According to r2SCAN with HSE06 band edges, the hydrogen interstitial (H_i) in Cs2UO2(P2O7) (Pmmn) (under the most favorable growth conditions for the defect) has an E_form at the VBM (q = +1) of -2.12 eV, an E_form at the VBM (q = 0) of 0.83 eV and an E_form at the VBM (q = -1) of 6.04 eV.